First-principles data

r2SCAN+rVV10 run on BaAg2SiTe2Se2 (space group C2) finished: rms displacement at 298 K (Se, a) = 0.118 Å, rms displacement at 298 K (Se, b) = 0.115 Å, rms displacement at 298 K (Se, c) = 0.123 Å
DFT-r2SCAN run on Zn3Sc2La (space group P4/mmm) finished: Curie Weiss temperature = 61 K
r2SCAN shifted to the HSE06 gap run on RhRb2F8 (space group C2/m) finished: refractive index at 589 nm (at 3° from b) = 1.55, refractive index at 589 nm (at 14° from a) = 1.62, refractive index at 589 nm (at 38° from c) = 1.70
r2SCAN+rVV10 with HSE06 band edges run on rhombohedral BiAlO3(11-20) covered by tetragonal NbAs(103) (remark: this method failed a lab check: a barrier's change between two metals on one substrate) finished: electron barrier = 1.03 eV